TiTaCu [P4/nmm, tetragonal] by r²SCAN → mass per unit volume 10.46 g/cm3, energy relative to competing phases 37 meV/atom, E_coh 5.57 eV per atom, density of states at the Fermi energy 0.89 per eV per atom
Cu2HfGe [P63/mmc, hexagonal] by r²SCAN → mass per unit volume 10.56 g/cm3, E_coh 4.79 eV per atom, density of states at the Fermi energy 0.15 per eV per atom
Sr3P3N7 [P2/c, monoclinic] by r²SCAN → mass per unit volume 4.29 g/cm3, energy relative to competing phases -47 meV/atom, E_coh 4.95 eV per atom
ScAsTe [Pnma, orthorhombic] by r²SCAN → mass per unit volume 6.09 g/cm3, energy relative to competing phases 53 meV/atom, E_coh 4.16 eV per atom
LuIr2Si [I41/amd, tetragonal] by r²SCAN → mass per unit volume 14.04 g/cm3, energy relative to competing phases -21 meV/atom, E_coh 6.88 eV per atom, density of states at the Fermi energy 0.38 per eV per atom
SmPdSn [Pnma, orthorhombic] by r²SCAN → mass per unit volume 9.09 g/cm3, energy relative to competing phases -89 meV/atom, density of states at the Fermi energy 0.54 per eV per atom
UReB4 [Pbam, orthorhombic] by r2SCAN+rVV10 → mass per unit volume 12.62 g/cm3, energy relative to competing phases -10 meV/atom, E_coh 7.11 eV per atom, density of states at the Fermi energy 0.36 per eV per atom
CoCr2Se4 [C2/m, monoclinic] by r2SCAN+rVV10 → mass per unit volume 6.10 g/cm3, energy relative to competing phases 22 meV/atom, E_coh 4.01 eV per atom
CaSc2S4 [Pnma, orthorhombic] by r²SCAN → mass per unit volume 2.95 g/cm3, energy relative to competing phases -4 meV/atom, E_coh 5.41 eV per atom
zinc-blende gallium antimonide [F-43m, cubic] by r²SCAN → mass per unit volume 5.52 g/cm3, energy relative to competing phases -235 meV/atom, E_coh 2.93 eV per atom [experiment: density 5.61 g/cm³ (300 K), cohesive energy 587 kJ/mol (heats of formation)]
2H-CuScO2 [P63/mmc] by r2SCAN+U+rVV10 → mass per unit volume 4.61 g/cm3, energy relative to competing phases 7 meV/atom
Na4MnO4 [P-1] by r²SCAN → mass per unit volume 2.96 g/cm3, energy relative to competing phases 17 meV/atom, E_coh 3.87 eV per atom
Ti4Ga2AlGe5 [I-4m2, tetragonal] by GGA-PBEsol → mass per unit volume 6.40 g/cm3, energy relative to competing phases 26 meV/atom, density of states at the Fermi energy 0.50 per eV per atom
Zr36Co [P-6m2, hexagonal], NSP calculation by r²SCAN → mass per unit volume 6.45 g/cm3, E_coh 5.61 eV per atom, density of states at the Fermi energy 0.826 per eV per atom
BaRhAs [P63/mmc, hexagonal] by r2SCAN+rVV10 → mass per unit volume 6.98 g/cm3, energy relative to competing phases 138 meV/atom, E_coh 4.59 eV per atom, density of states at the Fermi energy 1.05 per eV per atom
Bi4TeS5 [P21/m, monoclinic] by r2SCAN+rVV10 → mass per unit volume 6.80 g/cm3, energy relative to competing phases 37 meV/atom, E_coh 3.20 eV per atom
U3Co2Ni4 [P-1, triclinic] by r²SCAN → mass per unit volume 13.84 g/cm3, energy relative to competing phases 53 meV/atom, E_coh 5.11 eV per atom, density of states at the Fermi energy 1.36 per eV per atom
monazite-type calcium selenate [P21/c, monoclinic] by r²SCAN → mass per unit volume 3.87 g/cm3, energy relative to competing phases 8 meV/atom, E_coh 4.47 eV per atom [experiment: CaSeO4 (tetragonal, I41/a): density 3.93 g/cm³]
iridium ditelluride [P-3m1, trigonal] by r2SCAN+rVV10 → mass per unit volume 10.17 g/cm3, energy relative to competing phases 37 meV/atom, E_coh 4.51 eV per atom, density of states at the Fermi energy 0.57 per eV per atom [experiment: density 10.3 g/cm³ (X-ray density)]
Ti6B [P-31m] by r²SCAN → mass per unit volume 4.33 g/cm3, E_coh 4.92 eV per atom, density of states at the Fermi energy 1.277 per eV per atom
Fe5Ni3 [Cmmm] by r²SCAN → mass per unit volume 8.26 g/cm3, energy relative to competing phases 37 meV/atom, E_coh 4.71 eV per atom, density of states at the Fermi energy 0.65 per eV per atom
ScMoN2 [Pnma, orthorhombic] by r²SCAN → mass per unit volume 6.58 g/cm3, E_coh 6.17 eV per atom, density of states at the Fermi energy 0.062 per eV per atom
Ni2CuSi4 [R-3m, rhombohedral] by r²SCAN → mass per unit volume 5.33 g/cm3, energy relative to competing phases 260 meV/atom, E_coh 4.61 eV per atom, density of states at the Fermi energy 0.38 per eV per atom
La3Nd2Sn4 [P21/c, monoclinic] by r2SCAN+rVV10 → mass per unit volume 6.77 g/cm3, energy relative to competing phases -2 meV/atom, density of states at the Fermi energy 0.40 per eV per atom
Li4Ho3Sn4 [Immm, orthorhombic] by r²SCAN → mass per unit volume 6.86 g/cm3, energy relative to competing phases -3 meV/atom, density of states at the Fermi energy 0.23 per eV per atom
LiSr4Si4N8F [P4nc] by r²SCAN → mass per unit volume 4.18 g/cm3, energy relative to competing phases -24 meV/atom, E_coh 5.32 eV per atom
Bi2GeTe4 [R-3m, rhombohedral] by vdW-DF-cx → mass per unit volume 7.50 g/cm3, energy relative to competing phases 4 meV/atom [experiment: density 7.512 g/cm³ (trigonal, X-ray density)]
Ag2BeGeTe4 [I-4] by r2SCAN+rVV10 → mass per unit volume 5.94 g/cm3, energy relative to competing phases 1 meV/atom, E_coh 3.20 eV per atom
Cs3SbSe3 [P213] by r2SCAN+rVV10 → mass per unit volume 4.29 g/cm3, energy relative to competing phases -77 meV/atom, E_coh 3.05 eV per atom
Nb18CrGa11 [C2, monoclinic] by GGA-PBEsol → mass per unit volume 8.41 g/cm3, energy relative to competing phases 56 meV/atom, density of states at the Fermi energy 0.53 per eV per atom
Ce4Pd3Bi8 [P-4m2] by r2SCAN+rVV10 → mass per unit volume 10.30 g/cm3, energy relative to competing phases 0 meV/atom, E_coh 4.16 eV per atom, density of states at the Fermi energy 0.59 per eV per atom
Hf2ZrN2 [P-3c1, trigonal] by r²SCAN → mass per unit volume 11.26 g/cm3, energy relative to competing phases 53 meV/atom, E_coh 7.16 eV per atom, density of states at the Fermi energy 0.33 per eV per atom